DFT results

Q: What does PET-MAD-S 1.6 (machine-learned potential) give for tetragonal CsKTaBr$_4$I$_2$ (I$\bar{4}$m2) (remark: doubtful: the cell and its end members may not have kept one structure)?
A: The mixing energy relative to Cs$_2$TaBr$_4$I$_2$ and K$_2$TaBr$_4$I$_2$ in the I4/mmm structure is 3.560 meV/atom.